Simulation summary

* hydroxylated m-HfO2(-111) with 2.3 terminal and 2.3 bridging OH groups per nm², reaction O-H* + HfBr4 → O-HfBr3* + HBr (first ligand exchange), 1.31 nm² cell: transition-state theory on RPBE//r2SCAN+rVV10 (remark: r2SCAN+rVV10 missed its lab check on barriers; a lower path may exist; other bonds change too; the products lie above the transition state) log10 k (s⁻¹) for barrier crossing from the adsorbed state, 100 °C 6.8, log10 k (s⁻¹) for barrier crossing from the adsorbed state, 200 °C 8.1, log10 k (s⁻¹) for barrier crossing from the adsorbed state, 300 °C 8.9
* a-SiO2 with Si-CH3 species at an areal density of 4.1 nm⁻², etch step (*O)3Si(CH3) + HF(g) + NH3(g) → (*O)3SiF + CH4(g) + NH3(g) (HF replacing CH3, with NH3 as the proton's relay), at the Si that starts bonded to O at 1.62, O at 1.64, O at 1.67 and C at 1.85 Å, whose 1.85 Å bond breaks, 1.45 nm² cell: transition-state theory on HSE06-D3(BJ)//r2SCAN+rVV10 (remark: r2SCAN+rVV10 missed its lab check on barriers; a lower path may exist; may include the release of crowding strain; one patch of a glass that a learned potential made; one site of one small amorphous model) log₁₀ of the surface reaction rate constant k (s⁻¹) from the adsorbed state at 25 °C -26.4, log₁₀ of the surface reaction rate constant k (s⁻¹) from the adsorbed state at 250 °C -10.3, log₁₀ of the surface reaction rate constant k (s⁻¹) from the adsorbed state at 600 °C -1.7
* Ge(001)-2x1:H, reaction H* + H* → H2(g) (recombinative desorption) at neighbouring atoms of two dimers in one row (Ge-H and Ge-H), 2.56 nm² cell: transition-state theory on RPBE//r2SCAN+rVV10 (remark: r2SCAN+rVV10 missed its lab check on barriers) log10 of the rate coefficient for crossing the barrier, in s⁻¹, at 300 °C 1.3, log10 of the rate coefficient for crossing the barrier, in s⁻¹, at 400 °C 3.1, log10 of the rate coefficient for crossing the barrier, in s⁻¹, at 500 °C 4.4
* otherwise clean GaP(001) with the (2×4) mixed-dimer reconstruction, reaction C2H5* → H* + C2H4(g) (β-hydride elimination; the group's β H atom goes to a surface P atom that is bonded to its site) at the two atoms of one dimer (Ga-C2H5 and bare P), 2.36 nm² cell: transition-state theory on rev-vdW-DF2//r2SCAN+rVV10 (remark: not checked against measurements) log10 of the rate coefficient for crossing the barrier, in s⁻¹, at 400 °C 5.8, log10 of the rate coefficient for crossing the barrier, in s⁻¹, at 550 °C 7.1, log10 of the rate coefficient for crossing the barrier, in s⁻¹, at 700 °C 8.0
* otherwise clean Si(001) surface in its 2×1 reconstruction under −1.5% in-plane strain, reaction H* + H* → H2(g) (recombinative desorption) at the two atoms of one dimer (Si-H and Si-H), 2.29 nm² cell: transition-state theory on RPBE//r2SCAN+rVV10 (remark: r2SCAN+rVV10 missed its lab check on barriers) log10 of the rate coefficient for crossing the barrier, in s⁻¹, at 400 °C -3.3, log10 of the rate coefficient for crossing the barrier, in s⁻¹, at 600 °C 0.5, log10 of the rate coefficient for crossing the barrier, in s⁻¹, at 800 °C 3.0, log10 of the rate coefficient for crossing the barrier, in s⁻¹, at 1000 °C 4.6
* (100)-oriented Si0.5Ge0.5 with a 2×1 surface whose dimer atoms each carry one H, etch step (*GeH)(*Si)2SiF + HF(g) + H2O(g) → (*Si)2SiF2 + *GeH2 + H2O(g) (HF breaking the Si-Ge dimer bond, with H2O as the proton's relay), at the Si that starts bonded to F at 1.62, Si at 2.35, Si at 2.36 and Ge at 2.46 Å, whose 2.46 Å bond breaks, 1.22 nm² cell: transition-state theory on RPBE//r2SCAN+rVV10 (remark: r2SCAN+rVV10 missed its lab check on barriers; one random arrangement of the alloy) log₁₀ of the surface reaction rate constant k (s⁻¹) from the adsorbed state at 25 °C -6.1, log₁₀ of the surface reaction rate constant k (s⁻¹) from the adsorbed state at 250 °C 1.1
* hydroxylated α-Al2O3(0001), with 15.3 bridging OH per nm², reaction O-H* + O-SiCl3* → (O)2SiCl2* + HCl (later ligand exchange; following O-H* + SiCl4 → O-SiCl3* + HCl; the grafted Si is bonded to one O of the surface), 1.37 nm² cell: transition-state theory on ωB97M-V//r2SCAN+rVV10 (remark: r2SCAN+rVV10 missed its lab check on barriers; the products lie above the transition state) log10 of the rate coefficient for crossing the barrier, in s⁻¹, at 100 °C 3.3, log10 of the rate coefficient for crossing the barrier, in s⁻¹, at 200 °C 5.1, log10 of the rate coefficient for crossing the barrier, in s⁻¹, at 300 °C 6.3, log10 of the rate coefficient for crossing the barrier, in s⁻¹, at 400 °C 7.1
* Ir(111) clean surface, reaction TiCl3* → TiCl2* + Cl* (further dissociation; following TiCl4 → TiCl3* + Cl*; the grafted Ti is bonded to three Ir of the surface), 1.02 nm² cell: transition-state theory on rev-vdW-DF2//r2SCAN+rVV10 (remark: not checked against measurements) log10 of the rate coefficient for crossing the barrier, in s⁻¹, at 100 °C 6.9, log10 of the rate coefficient for crossing the barrier, in s⁻¹, at 200 °C 8.1, log10 of the rate coefficient for crossing the barrier, in s⁻¹, at 300 °C 8.9, log10 of the rate coefficient for crossing the barrier, in s⁻¹, at 400 °C 9.4
* β-phase ZrF4(-111), ligand transfer F* + Hacac → acac* + HF, which hands acac to a top Zr atom (originally bonded to 6 F), 1.80 nm² cell: transition-state theory on r2SCAN+rVV10 (remark: this method missed its lab check on barriers; a higher saddle may lie on the way; the barrier may be largely the molecule's release from another site; the products lie above the transition state) log10 k (k in s⁻¹) at 150 °C, starting from the adsorbed state 1.8, log10 k (k in s⁻¹) at 250 °C, starting from the adsorbed state 3.7, log10 k (k in s⁻¹) at 350 °C, starting from the adsorbed state 5.1
* otherwise bare GaN(11-20), reaction H* + H* → H2(g) (recombinative desorption) at two bonded surface atoms (Ga-H and N-H), 1.14 nm² cell: transition-state theory on ωB97M-V//r2SCAN+rVV10 (remark: r2SCAN+rVV10 missed its lab check on barriers) log10 of the rate coefficient for crossing the barrier, in s⁻¹, at 700 °C 1.8, log10 of the rate coefficient for crossing the barrier, in s⁻¹, at 900 °C 3.8, log10 of the rate coefficient for crossing the barrier, in s⁻¹, at 1100 °C 5.1
* otherwise clean Si(001)-2×1 in which the first atom's dimer partner is one Sb atom, reaction H* + H* → H2(g) (recombinative desorption) at neighbouring atoms of two dimers in one row (Si-H and Si-H), 2.36 nm² cell: transition-state theory on r2SCAN+rVV10 (remark: this method missed its lab check on barriers; a bare dimer is flat rather than buckled in some state) log10 of the rate coefficient for crossing the barrier, in s⁻¹, at 400 °C -2.7, log10 of the rate coefficient for crossing the barrier, in s⁻¹, at 600 °C 1.1, log10 of the rate coefficient for crossing the barrier, in s⁻¹, at 800 °C 3.6, log10 of the rate coefficient for crossing the barrier, in s⁻¹, at 1000 °C 5.2
* otherwise clean GaN(10-10), with one In atom in the nearest like top site that isn't bonded to the site, reaction H* + H* → H2(g) (recombinative desorption) at two bonded surface atoms (Ga-H and N-H), 1.32 nm² cell: transition-state theory on HSE06-D3(BJ)//r2SCAN+rVV10 (remark: r2SCAN+rVV10 missed its lab check on barriers) log10 of the rate coefficient for crossing the barrier, in s⁻¹, at 700 °C 1.0, log10 of the rate coefficient for crossing the barrier, in s⁻¹, at 900 °C 3.1, log10 of the rate coefficient for crossing the barrier, in s⁻¹, at 1100 °C 4.7
* clean Si(001)-2×1, strained by −1.5% in its plane, reaction P (second layer) + Si (top layer) → P (top layer) + Si (second layer) (direct exchange between the top two layers; the two bonded atoms swap places directly, with no adatom or vacancy to help), 2.29 nm² cell: transition-state theory on r2SCAN+rVV10 (remark: not checked against measurements; a higher saddle may lie on the way; its electronic state is in doubt) log10 of the rate coefficient for crossing the barrier, in s⁻¹, at 400 °C 3.5, log10 of the rate coefficient for crossing the barrier, in s⁻¹, at 600 °C 5.7, log10 of the rate coefficient for crossing the barrier, in s⁻¹, at 800 °C 7.1, log10 of the rate coefficient for crossing the barrier, in s⁻¹, at 1000 °C 8.1